DFT (LDA) run on rhombohedral palladium dibromide (No. 166) finished: formation energy per atom = -0.46 eV/atom; vs experiment: PdBr2 (P21/c): formation enthalpy = -104.2 kJ/mol (298 K)
PBE+D3(BJ) run on cubic cesium lead trichloride (No. 221) (remark: doubtful: it includes the strain energy of another functional's geometry) finished: formation energy per atom = -1.65 eV/atom
r2SCAN+D3(BJ) run on GaSb, sheet finished: formation energy per atom = 0.28 eV/atom
DFT (LDA) run on orthorhombic TiVO4 (No. 65), m/n superlattice, m = 1, n = 1 (remark: doubtful: it includes the strain energy of another functional's geometry) finished: formation energy per atom = -3.05 eV/atom